Calculated properties

B atoms randomly occupying interstitial sites in scandium trialuminide (space group Pm-3m, cubic) (2.9 per 100 lattice sites) was studied in r²SCAN on PBEsol geometries, where its approx. Sc share of PDOS(EF) equals 66 %, its approx. Al share of PDOS(EF) equals 31 % and its approx. B share of PDOS(EF) equals 3 %.
amorphous Ru36Si54O10 (melt-quenched) was studied in r²SCAN on PBEsol geometries (remark: its elements have begun to separate, so it may depend on the cell's size; a learned potential made the glass), where its estimated proportion of the projected density of states (PDOS) at EF due to Ru equals 86 %, its estimated proportion of the projected density of states (PDOS) at EF due to Si equals 13 % and its estimated proportion of the projected density of states (PDOS) at EF due to O equals 1 %.
Within r²SCAN on PBEsol geometries, randomly placed W atoms on Ta sites in Ta (space group Im-3m) (12.0 per 100 lattice sites) is found to have an approx. Ta share of PDOS(EF) of 92 % and an approx. W share of PDOS(EF) of 8 %.
Within r²SCAN on PBEsol geometries, amorphous-phase Ta36Ti24N40 (melt-quenched) (remark: one sample is partly crystalline; a learned potential made the glass) is found to have an estimated proportion of the projected density of states (PDOS) at EF due to Ta of 53 %, an estimated proportion of the projected density of states (PDOS) at EF due to Ti of 40 % and an estimated proportion of the projected density of states (PDOS) at EF due to N of 7 %.